Calculated properties

compound	space group	functional	remark	E_f [eV atom⁻¹]
PtNi5	P4/mmm	r2SCAN+rVV10	-	0.01
NbPt2Se2STe3	Cm	PET-OMAD-S (machine-learned potential)	doubtful: it includes the strain energy of another functional's geometry	-0.41
CdNa2SiSe4	I-42m	DFT-r2SCAN	-	-0.93
In2Co2Y3La	Cm	DFT-PBEsol	-	-0.29